According to r2SCAN, Cs2NiF6 (caesium hexafluoronickelate(IV)) in Fm-3m has an electron effective mass m* of 4.72 m₀.
According to PET-OMat-S (machine-learned potential), Al2Cd4Y3 in C2/m has a lowest optical phonon frequency at Γ (imaginary shown as negative) of 40.67 cm^-1.
At the MVS level, TiZr2S5Se in Cm (-2.25% biaxial strain in the (001) plane) shows a photon energy at which the absorption coefficient reaches 10 μm⁻¹ of 1.533 eV, an optical reflectivity at a wavelength of 589 nm of 38.04 %, an index of refraction n for 589 nm light of 3.611, an optical constant k at λ = 589 nm of 1.433, an index of refraction n for 193 nm light of 2.073 and an optical constant k at λ = 193 nm of 1.753.
According to LDA, C16H24B2P2 in P-1 (P = 2 GPa) has a theoretical band gap of 3.65 eV.
According to revPBE0, C6H5N3OS in P2_1 (P = 6 GPa) has a theoretical band gap of 3.98 eV.
According to PBEsol, CuAu-type NiPt (remark: doubtful) has a magnetocrystalline anisotropy energy E_MCA (positive favors an easy axis) of 0.542 meV per atom, a magnetocrystalline anisotropy constant K (K > 0 for an easy axis) of 6.772 MJ/m³ and an orbital moment of the most magnetic element of 0.019 μ_B.
According to r2SCAN, ZrCdSi2O7 in C2 has a mean atomic volume of 12.4 Å³ per atom.
At the PBEsol level, Ir2FeAg in Fm-3m shows a D(E) averaged from about 0.2 eV below to about 0.2 eV above EF of 1.016 states/eV per atom, an average Fermi velocity of 3.035 10⁵ m/s, a DOS spin polarization near EF of 61.92 % and a largest local spin magnetic moment μ_spin of 2.898 μ_B.
As measured, Cu2O (Pn-3m) has an electron mass of 0.96 m_e. At the BEEF-vdW level, cuprite (dicopper oxide) shows an electron effective mass m* of 0.88 m₀.
At the r²SCAN+D3(BJ) level, C48H20Cl4 in P-1 (at 2 GPa) shows a theoretical band gap of 2.00 eV.
According to PET-OMAD-S+D3(BJ) (machine-learned potential), GaAlZn2Ag2Te6 in P1 has a formation enthalpy of -0.19 eV atom⁻¹.
According to r2SCAN, TiMnIrPt in Pmmm (remark: doubtful) has a formation enthalpy of -0.82 eV atom⁻¹.
According to PBEsol, MnCuRbTe2 in I-4m2 (uniaxial [001] strain of -1.2%) has a net magnetization of 1.00 Bohr magnetons per atom.
At the rVV10 level, C4H8N2S4 in C2/m shows a lowest optical phonon frequency at Γ (imaginary shown as negative) of 39.47 cm^-1.
According to vdW-DF2, YCaSe2 in R-3m (+4.5% (0001) biaxial strain) has a D(E) averaged from about 0.2 eV below to about 0.2 eV above EF of 0.551 states/eV per atom, an average Fermi velocity of 4.525 10⁵ m/s, a total energy per atom referenced to zero strain of 29.22 meV per atom and an average in-plane normal stress (+ tensile, − compressive) of 3.692 GPa.
At the HSE06 level, cubic K2TeBr6 in Fm-3m (-2% uniaxial strain along [001]) shows a ρ of 3.558 g/cm3, an avg. NN distance rNN of 2.945 Å, a shortest Br nearest-neighbour distance of 2.690 Å, a maximum distance from Br to its first-shell neighbors of 2.698 Å and a mean strain normal to the load axis of 0.759 %.